compound	symmetry	theory	computed DD-RSH-CAM minimum direct gap minus fundamental gap [eV]
Ca1 Ga1 Ge1 N3	Cc	DD-RSH-CAM with spin-orbit coupling	0.00
delafossite CuGaO2	-	DD-RSH-CAM with spin-orbit coupling	1.86
GaAl3N4	P-43m	DD-RSH-CAM with spin-orbit coupling	0.00
Y3TaO7	C2221	DD-RSH-CAM with spin-orbit coupling	0.22